DFT results

Ni2In-type calcium hydride (P63/mmc, no. 194) (started as P63/mmc) was studied in SCAN+rVV10, where its energy difference ΔE with respect to the Pnma phase equals 57.58 meV per atom.